Simulation summary

According to a mean-field microkinetic model on rev-vdW-DF2 (worse than guessing on published processes), thermal ALD of TiSi2 on Si/Ti-terminated C54-TiSi2(131) (axes a < b < c) from TiBr4, then SiHCl3, then H2 (doses: 10 Pa for 2 s then 100 Pa for 10 s then 100 Pa for 10 s, with 5 s purges) (remark: this model missed its lab check; some by-products' volatility is assumed; no growth of TiSi2; that may be false, as this functional puts deposition too far uphill) has a net Si loading per cycle at T = 100 °C of 0.014 atoms/nm², a net Ti loading per cycle at T = 100 °C of 0.00 atoms/nm², a net Si loading per cycle at T = 200 °C of 0.00 atoms/nm², a net Ti loading per cycle at T = 200 °C of 0.00 atoms/nm², a net Si loading per cycle at T = 300 °C of -0.016 atoms/nm² and a net Ti loading per cycle at T = 300 °C of -0.0082 atoms/nm².
At the level of a mean-field microkinetic model on RPBE//rev-vdW-DF2 (worse than guessing on published processes), thermal ALD of TiSi from the precursor TiI4 with Si2Cl6 as second and H2 as third reactant on Si-terminated TiSi(210) (axes b < c < a) (doses: 10 Pa for 2 s then 100 Pa for 10 s then 100 Pa for 10 s, with 5 s purges) (remark: this model missed its lab check; some by-products' volatility is assumed; no growth of TiSi; that may be false, as this functional puts deposition too far uphill) shows a net Si loading per cycle at T = 100 °C of 0.00 atoms/nm², a net Ti loading per cycle at T = 100 °C of 0.00 atoms/nm², a net Si loading per cycle at T = 200 °C of 0.00 atoms/nm², a net Ti loading per cycle at T = 200 °C of 0.00 atoms/nm², a net Si loading per cycle at T = 300 °C of 0.00 atoms/nm² and a net Ti loading per cycle at T = 300 °C of 0.00 atoms/nm².